DFT results

compound & system & theory & remark & removal energy at the easiest site found, with any ligands taken from the surface [eV] \\
\hline
GaAs(110) + 3.0 H/nm² (adsorbed on the bare surface) & removal of one surface atom as GaH(g), in-plane supercell area: 1.35 nm2 & RPBE//r²SCAN+rVV10 & not checked against measurements; an upper bound & 2.79 \\
4H-SiC(000-1), with one H on each top C atom, after replacing 12.2 H per nm² by F & removal of one surface atom as SiF4(g), 0.98 nm² cell & rev-vdW-DF2//r²SCAN+rVV10 & not checked against measurements; a rebuilt layer, which a real surface needn't reach; an upper bound; its electronic state is in doubt; on the hexagonally stacked one of this polytype's two terraces & 8.32 \\
H-terminated Ge(111) (one H per top Ge atom) with 1.6 H per nm² additionally adsorbed & removal of one surface atom as GeH4(g), in-plane supercell area: 1.25 nm2 & HSE06//r²SCAN+rVV10 & not checked against measurements; a rebuilt layer, which a real surface needn't reach; an upper bound & 2.64 \\
(0001) surface of α-quartz SiO$_2$ with 9.7 F per nm², then 4.2 HF per nm² adsorbed & removal of one surface atom as H2O(g), in-plane supercell area: 1.44 nm2 & HSE06//r²SCAN+rVV10 & not checked against measurements; a rebuilt layer, which a real surface needn't reach; an upper bound & 0.63 \\
initially clean Rh(111) after adsorption of 1.3 N atoms per nm² & removal of one surface atom as Rh(g), in-plane supercell area: 0.75 nm2 & r²SCAN+rVV10 & not checked against measurements; an upper bound; its electronic state is in doubt; r2SCAN+rVV10's magnetism here may be an artefact & 7.57 \\
initially clean Ir(100) after adsorption of 13.6 F atoms per nm² & removal of one surface atom as IrF4(g), in-plane supercell area: 1.18 nm2 & rev-vdW-DF2//r²SCAN+rVV10 & not checked against measurements; an upper bound & 3.42 \\
clean adatom/rest-atom reconstructed Si(111)-(2×2) after uptake of 7.8 HCl/nm² & removal of one surface atom as SiCl2(g), in-plane supercell area: 1.53 nm2 & RPBE//r²SCAN+rVV10 & not checked against measurements; a rebuilt layer, which a real surface needn't reach; an upper bound & 0.40 \\
Si–Co–Si-terminated CoSi$_2$(111) dosed from the pristine state to 0.9 adsorbed Cl per nm² & removal of one surface atom as Co(g), in-plane supercell area: 1.10 nm2 & RPBE//r²SCAN+rVV10 & not checked against measurements; an upper bound & 5.44 \\
initially clean NbN(100) with 5.2 nm⁻² N exchanged for O & removal of one surface atom as NO(g), in-plane supercell area: 0.78 nm2 & rev-vdW-DF2//r²SCAN+rVV10 & not checked against measurements; an upper bound; the slab may be too thin & 8.12 \\
restructured clean m-ZrO$_2$(001) after adsorption of 11.2 HF molecules per nm² & removal of one surface atom as H2O(g), in-plane supercell area: 1.07 nm2 & RPBE//r²SCAN+rVV10 & not checked against measurements; a rebuilt layer, which a real surface needn't reach; an upper bound & 0.17 \\
initially bare tetragonal SrTiO3(001), TiO2-ended, after adsorbing 14.9 HCl per nm² & removal of one surface atom as H2O(g), 1.21 nm² cell & HSE06//r²SCAN+rVV10 & not checked against measurements; a rebuilt layer, which a real surface needn't reach; an upper bound & 0.61 \\
initially bare NiSi(010) surface (Pnma, shortest axis b) at an adsorbed S coverage of 14.2 nm⁻² & removal of one surface atom as SiS(g), in-plane supercell area: 1.13 nm2 & rev-vdW-DF2//r²SCAN+rVV10 & not checked against measurements; a rebuilt layer, which a real surface needn't reach; an upper bound; the starting surface has a lower form & 3.38 \\
initially clean Ru(10-10) after adsorption of 6.5 I atoms per nm² & removal of one surface atom as Ru(g), in-plane supercell area: 0.92 nm2 & rev-vdW-DF2//r²SCAN+rVV10 & not checked against measurements; an upper bound; its electronic state is in doubt; r2SCAN+rVV10's magnetism here may be an artefact & 8.01 \\
rearranged configuration of a-Ta$_2$O$_5$ with surface OH after HCl adsorption at 6.3 molecules/nm² & removal of one surface atom as TaCl5(g), in-plane supercell area: 1.27 nm2 & rev-vdW-DF2//r²SCAN+rVV10 & not checked against measurements; a rebuilt layer, which a real surface needn't reach; an upper bound; one patch of a glass that a learned potential made; the starting surface has a lower form & 3.30 \\
AlN (0001) face bearing H$_2$O on one in four first-layer Al atoms and OH on all the others, once it has adsorbed 1.0 HF/nm² & removal of one surface atom as NH3(g), in-plane supercell area: 1.00 nm2 & RPBE//r²SCAN+rVV10 & not checked against measurements; a rebuilt layer, which a real surface needn't reach; an upper bound; the polar slab has an unscreened field; the starting surface has a lower form & 0.56 \\
ZrN(100) + 1.2 S/nm² (adsorbed on the bare surface) & removal of one surface atom as Zr(g), in-plane supercell area: 0.84 nm2 & RPBE//r²SCAN+rVV10 & not checked against measurements; an upper bound & 8.38 \\